Computed values

| Formula | Symmetry | measured | Functional | Remark | Result |
|---|---|---|---|---|---|
| ScSI | #59 | - | r²SCAN+D4 | - | computed band gap Eg 2.04 eV |
| MoBe2C2 | P-3m1 | - | DFT (PBE) | - | enthalpy of formation -0.07 eV/atom |
| MgMnSi | P4/nmm | - | r2SCAN meta-GGA | - | atomic volume 17.5 Å^3/atom |
| MnMo₂O₄ | #10 | - | r²SCAN+U | - | enthalpy of formation -1.83 eV/atom |
| CsReF₆ | #2 | - | r²SCAN+rVV10 | - | calculated density 5.33 g cm⁻³; formation energy with respect to competing phases -53 meV atom⁻¹; E_coh per atom 4.44 eV/atom |
| AgBiSn₂Se₄ | #12 | - | HSEsol | - | enthalpy of formation -0.35 eV/atom |
| Na3Mn2NiAs3 | P4/nmm | - | r2SCAN meta-GGA | - | atomic volume 19.6 Å^3/atom |
| MnS2 | P-3m1 | - | r²SCAN+rVV10 | the magnetic order is undecided | net magnetization 1.00 μB/atom |
| Ti₂Ta₅B₄N₅ | #187 | - | r2SCAN meta-GGA | - | shear modulus 199 GPa; Young's modulus E 496 GPa |
| ThTi₂O₆ | #15 | density = 6.462 g/cm³ (α, single crystal, from lattice constants, X-ray) | r2SCAN meta-GGA | - | calculated density 6.43 g cm⁻³; formation energy with respect to competing phases 2 meV atom⁻¹; E_coh per atom 7.21 eV/atom |
| KNaMn2As2 | P4/nmm | - | r2SCAN meta-GGA | - | net magnetization 0.00 μB/atom |
| KRa₂IO₆ | #12 | - | r2SCAN meta-GGA | - | enthalpy of formation -1.93 eV/atom |
| SiB₂O₅ | #5 | - | r²SCAN0 | - | atomic volume 14.0 Å^3/atom |
| NaCl | - | density = 2150 kg/m³ (halite, mineral cement in sandstone), cohesive energy = 3.23 eV per atom (from measured lattice energy, ionisation energy and electron affinity) | DFT (PBE) | - | calculated density 2.10 g cm⁻³; formation energy with respect to competing phases -657 meV atom⁻¹; E_coh per atom 3.10 eV/atom |
| Li2Si2S5 | I-4 | - | r2SCAN meta-GGA | - | shear modulus 6.6 GPa; Young's modulus E 14 GPa |
| MnCoGe | Pnma | - | DFT (PBE) | - | atomic volume 13.0 Å^3/atom |